Computed values

[DFT (PBEsol)] Cu2SnS3 in Cc, +2% biaxial strain in the (001) plane, other dimensions held: energy relative to the unstrained structure = 8.071 meV atom⁻¹, average of the two in-plane principal stresses (tension taken as positive) = 3.361 GPa
[MACE-MPA-0 (machine-learned potential)] cubic Cu2S (cuprous sulfide) in #224, (001) in-plane biaxial strain of +3%: energy relative to the unstrained structure = 1.561 meV atom⁻¹, average of the two in-plane principal stresses (tension taken as positive) = 0.495 GPa
[PET-OMAD-S+D3(BJ) (machine-learned potential)] high cristobalite (silicon dioxide), (111) in-plane biaxial strain of -1%: energy relative to the unstrained structure = 2.915 meV atom⁻¹, average of the two in-plane principal stresses (tension taken as positive) = -2.760 GPa
[DFT (PBEsol)] InS (indium monosulfide), two-dimensional structure, uniaxial strain εxx = +1.5%, x ∥ shortest lattice vector: energy relative to the unstrained structure = 1.186 meV atom⁻¹, uniaxial stress (tension positive) = 0.822 N/m